4H-SiC (11-20), clean, adsorbed atomic O, at a coverage of 0.93/nm²
functional: r²SCAN on r²SCAN+rVV10 geometries
remark: a bond of the surface opens
change in vacuum level on adsorption (after minus before): 0.01 eV

SiO2 on the polar faces of GaN, O atom (bonded to 1 Si at 1.60 Å and 1 Ga at 1.80 Å with an angle of 118°; 5.2 Å from the defect's centre; 1.1 Å into the amorphous SiO2 from the interface at the Ga face (0001) of GaN) at an O vacancy with added H (charge -1; 0.9 Å into the amorphous SiO2 from the interface at the Ga face (0001) of GaN) in a stack
functional: r²SCAN ΔSCF on HSE06 geometries
remark: atoms' shifts narrowly missed their lab check; one small model of the interface; atoms move off their sites
O 1s CLS vs. mean BE inside defect-free a-SiO2: -1.82 eV